DFT results

Within DFT (PBE), inverse perovskite Sc3InN is found to have a density of states within about 0.2 eV of the Fermi level of 0.449 states/eV per atom.
Within PET-OMat-S (machine-learned potential), Mo2CoS4 [C2/m, no. 12] (+1% biaxial strain in the (010) plane) is found to have an energy relative to the unstrained cell of 1.889 meV/atom and a mean in-plane stress, positive in tension of 1.960 GPa.
Within WC, AlGaP2 [P4/mmm] is found to have a volume of 16.3 Å³/atom.
Within DFT (PBEsol), nickeline (NiAs) [P63/mmc] (+2% biaxial strain in the (10-10) plane) is found to have a lowest optical phonon at the zone centre (negative if imaginary) of 109.6 cm⁻¹.
ScTaC2 [R-3m, no. 166] was studied in DFT (PBE) (remark: without LO-TO splitting), where its highest zone-center phonon frequency equals 705 cm-1.
Within PBE+D3(BJ), a 2D form of ordered InTe0.5Se0.5 (+2% biaxial strain in its plane) is found to have an energy relative to the unstrained cell of 5.567 meV/atom and a mean in-plane stress, positive in tension of 1.128 N/m.
L10 NiFe [P4/mmm] (started as Cmmm) was studied in EAM (force field), where its energy relative to the P4/mmm structure equals 0.00 meV/atom.
Within DFT (PBE), ordered CdS0.75Te0.25 [Cm, no. 8] (at 4 GPa) is found to have a hole mass (harmonic mean over directions) of 0.269 m_e.
LiVF6 [P21/c, no. 14] was studied in PBE+U, where its largest spin moment on one atom equals 0.000 μB.
Within r2SCAN meta-GGA, ZrNbAu2 [Amm2, no. 38] is found to have a volume of 18.6 Å³/atom.
Within DFT (PBE), PrNi6Ge6 [P6/mmm] is found to have a volume of 14.4 Å³/atom.
Within DFT (PBE), ZrTaC [R3m, no. 160] (on the lattice of TiTaC) is found to have a density of states within about 0.2 eV of the Fermi level of 0.583 states/eV per atom and a mean Fermi velocity of 4.336 10⁵ m/s.